{"formula": "Sb4Te3", "sg": "R-3m", "xc": "r2SCAN+rVV10", "modulus of rigidity [GPa]": 22, "modulus of elasticity [GPa]": 54}
{"formula": "Mg2Si2AsP3", "sg": "C2", "xc": "the study of doping limits (r2SCAN, against HSE06's band edges)", "EC − EF at the n-type doping limit [eV]": -0.28, "Fermi-level limit for hole doping, measured upward from the top of the valence band [eV]": 0.31, "doping limit (lesser of n-type and p-type) [eV]": -0.28}
{"formula": "Sc4Bi3Se", "sg": "Cmmm", "xc": "r2SCAN+rVV10", "calculated Eg [eV]": 0.0}
{"formula": "NaLi2PS4", "sg": "I-42m", "xc": "r2SCAN meta-GGA", "V/N [A^3/atom]": 20}